With r2SCAN+U+rVV10, we obtain for W$_2$MoO$_7$ in Cmmm, orthorhombic a heat of formation of -1.9 eV per atom.

Calculations on Ti$_3$MoN$_5$ in C2/m, monoclinic with r²SCAN yield a crystal density of 5.58 g/cm^3, an energy of cohesion of 6.31 eV per atom and a DOS at E$_F$ of 0.23 per eV per atom.

Calculations on TiGeMoO$_6$ in Cmmm, orthorhombic with r2SCAN+U yield a crystal density of 5.53 g/cm^3 and a formation energy ΔE$_{cp}$ relative to the most competing phases of 32 meV atom⁻¹.

With r2SCAN+rVV10, we obtain for CuSnOF$_7$ in P2$_1$/c, monoclinic a volume of 13 A^3/atom.

With r²SCAN, we obtain for Fe2PdAl3 in Pmmm a theoretical band gap of 0.0 eV.

With r²SCAN, we obtain for ZrAg3Si in P4/m a heat of formation of -0.1 eV per atom.

With HSE, we obtain for MnAs$_2$Te$_4$ in R$\bar{3}$m, rhombohedral a theoretical minimum vertical gap between the valence and conduction bands of 0.75 eV and a theoretical E$_g$^SOC of 0.59 eV.

Calculations on CaIn2TiO6 in Pc with r²SCAN yield a volume of 12 A^3/atom.

With r²SCAN, we obtain for ZrTiCr$_2$Ge$_2$ in Pmc2$_1$, orthorhombic a crystal density of 6.60 g/cm^3, a formation energy ΔE$_{cp}$ relative to the most competing phases of 53 meV atom⁻¹, an energy of cohesion of 4.68 eV per atom and a DOS at E$_F$ of 0.54 per eV per atom.

Calculations on CoB in Cmcm, orthorhombic with r²SCAN (remark: the magnetic order is undecided) yield a net magnetic moment μ of 0.0 μB per atom.

With r²SCAN, we obtain for Sr$_7$Sc$_2$Hf$_4$V$_2$As$_2$O$_{17}$ in I4/mmm, tetragonal a bulk modulus B of 127 GPa.

Calculations on BaGa2TiO6 in R3m with r²SCAN yield a theoretical minimum vertical gap between the valence and conduction bands of 2.64 eV.

Calculations on a (100)-oriented surface of Tb$_4$CoCd in F$\bar{4}$3m, cubic (spin polarization neglected) with r²SCAN yield a surface formation energy of 1.2 J/m².

Calculations on Mn$_3$Ni$_{24}$Ge$_4$Sb in Pm$\bar{3}$m, cubic with r²SCAN yield a bulk modulus B of 195 GPa.

With r²SCAN, we obtain for Sc$_2$TcO$_5$ in P$\bar{1}$, triclinic a crystal density of 4.61 g/cm^3 and an energy of cohesion of 6.47 eV per atom.

Calculations on a (01$\bar{1}$4)-oriented surface of Mg$_2$ScTi$_2$VN$_6$ in P3m1, trigonal with GGA-PBEsol yield a surface formation energy of 1.2 J/m².